ordered Zn0.25Cd0.75Te (P-43m) was studied in LDA (remark: doubtful: it includes the strain energy of another functional's geometry), where its energy relative to the composition-weighted average of CdTe and ZnTe in their F-43m forms equals 6.157 meV per atom.